## α-cristobalite SiO2(101) with 4.9 single silanols per nm², surface O atom (bonded to H, and to O of the adsorbate; accepting an H bond from O, donating an H bond to O; 0.1 Å above the adsorbate-free surface's top heavy atom) beside reacted atomic O (turned into HO2 (with OH from the slab, on Si)), coverage 0.61 per nm²
r2SCAN on r2SCAN+rVV10 geometries results
remark: other products may be lower
Bader charge on O in the ground state: -0.69 e

## m-hafnium dioxide, Li-for-Hf substitution (LiHf), charge -3, atom: O with 2 Hf at 1.96 to 2.03 Å and 1 Li at 2.01 Å, 2.0 Å from the defect
r²SCAN results
ground-state Bader charge of O: -1.27 e
Bader charge difference Δq of O (defective minus pristine crystal): 0.02 e

## hydroxylated α-Al₂O₃(1-102) substrate with 4.1 × 10¹⁴ terminal and 4.1 × 10¹⁴ bridging OH groups per cm², surface O atom (bonded to Al, and to Si of the adsorbate; accepting an H bond from O; level with the adsorbate-free surface's top heavy atom) beside the adsorbed product of the step O-H* + SiMe3(NMe2) → O-SiMe3* + HNMe2, coverage = 0.82/nm2
r2SCAN on r2SCAN+rVV10 geometries results
remark: the product may have lower forms
Bader charge on O in the ground state: -1.61 e
q_Bader(O) with the core hole (hole charge included): -0.92 e